DFT results

1. NbWRuC3 (Cm): DFT-r2SCAN bulk resistivity at room temperature 45.0 μΩ-cm
2. LaAl2SiSn (P3m1): DFT-r2SCAN bulk resistivity at room temperature 38.1 μΩ-cm
3. CdNi2Ga (P4/mmm), in the unit cell of MgNi2Ga: DFT-PBEsol bulk resistivity at room temperature 8.3 μΩ-cm
4. Zr3C2S (P6_3/mmc): DFT-r2SCAN bulk resistivity at room temperature 19.1 μΩ-cm